First-principles data

Calculations on trigonal BaFeAsO6 (P312) with r2SCAN (remark: not the ground state) yield a mean atomic volume of 13.5 A^3/atom.